Calculated properties

Mn in dilute solid solution in FeNi<sub>8</sub> (I4/mmm) was studied in r2SCAN meta-GGA (remark: it replaces Fe; with a chemical potential of -0.54 eV for the replaced atom), where its solution energy relative to the elemental solute equals -0.75 eV.